Computed values

| Formula | Space group | System | Theory | Mass enhancement m*/m from DFT+DMFT | DMFT-calculated electronic heat capacity coefficient per f.u. [mJ/(mol K²)] | Largest dynamically screened local magnetic moment along a single axis in the paramagnetic phase (DMFT) [Bohr magnetons] | Largest equal-time local moment along one axis in DMFT [Bohr magnetons] |
|---|---|---|---|---|---|---|---|
| Sr2TiVO6 | P4/mmm | double counting: following, kelvin: 600 | PBEsol+DMFT at 600 K, paramagnetic | 2.1 | 23.1 | 0.7 | 1.57 |